First-principles data

At the LC-ωPBE + transition-state theory with a kT/h prefactor level, an unsaturated bond on a Si atom bonded to three other Si atoms, close to the interface of HfSiO4 on Si(001) (0.6 Å into the Si from interface 1, the upper (001) face of Si against HfSiO4, total charge 0, reaction: Si• + H2 → Si-H + H) (remark: one path at one site in one model; the released atom ends up bonded, not free; the same calculation in HSE06 missed its lab check) shows a base-10 logarithm of the zero-point-corrected forward rate in s⁻¹ at 125 °C of 1.7 and a base-10 logarithm of the zero-point-corrected forward rate in s⁻¹ at 400 °C of 6.5.
At the HISS + transition-state theory with a kT/h prefactor level, a Si dangling-bond trap with three C back-bonds near the nitridated SiO2/4H-SiC interface on the polar faces (0.7 Å into the 4H-SiC from interface 1, the Si face, (0001), of 4H-SiC against nitrided SiO2, total charge 0, reaction: Si• + H2 → Si-H + H) (remark: one path at one site in one model; the same calculation in HSE06 missed its lab check) shows a base-10 logarithm of the zero-point-corrected forward rate in s⁻¹ at 125 °C of 6.7 and a base-10 logarithm of the zero-point-corrected forward rate in s⁻¹ at 400 °C of 9.4.
At the HISS + transition-state theory with a kT/h prefactor level, an N dangling bond (backed by two Si) near the interface of nitrided SiO2 on Si(001) (1.9 Å into the amorphous SiO2 from interface 2, total charge 0, reaction: N-H → bare N + H on a nearby anion) (remark: one path at one site in one model; not checked against measurements) shows a base-10 logarithm of the zero-point-corrected forward rate in s⁻¹ at 125 °C of -27.7, a base-10 logarithm of the zero-point-corrected forward rate in s⁻¹ at 400 °C of -10.9, a log10 k_r (s⁻¹, ZPE-corrected, T = 125 °C) of 5.8 and a log10 k_r (s⁻¹, ZPE-corrected, T = 400 °C) of 8.9.